Formula  System  Method  Remark  ⁷¹Ga C_Q [MHz]  EFG asymmetry parameter η
a-InGaZnO4 cooled at a rate of 3 × 10¹² K/s  Ga atom (bonded to 4 O; 3.48 Å from the defect) at interstitial H (charge +1; as a hydroxyl; nearest metals Zn at 2.3 Å, Ga at 2.4 Å, In at 2.5 Å, In at 2.8 Å and Zn at 3.0 Å)  r2SCAN  such values missed their lab check; a learned potential made the glass; includes a lasting rearrangement of the glass  7.0  0.30